Calculated properties

Ti5Rh4Au (Pmmm, #47) | r²SCAN | Bader partial charge averaged over Ti sites: 1.40 e | Bader partial charge averaged over Rh sites: -1.44 e | Bader partial charge averaged over Au sites: -1.25 e
Y4ZnPSe2 (P2/m, #10) | r²SCAN | volume-specific absorption cross-section σ_abs/V of a small sphere in H₂O (400–700 nm): 21 μm²/μm³ | volume-specific absorption cross-section σ_abs/V of a small sphere in H₂O (700–1350 nm): 11 μm²/μm³
MgNb4Rh5 (P4/mmm, #123) | r²SCAN | electric field gradient (EFG) V_zz at magnesium nuclei: -0.01 ×10²¹ V/m²
Cd4TeSe2S (I-42m) | r²SCAN+rVV10 | K/G: 3.61 | compressional wave velocity: 3.63 km/s | transverse speed of sound: 1.63 km/s | mean sound speed: 1.84 km/s | θ_Debye: 178 K | amorphous limit of the lattice thermal conductivity: 0.41 W/(m K)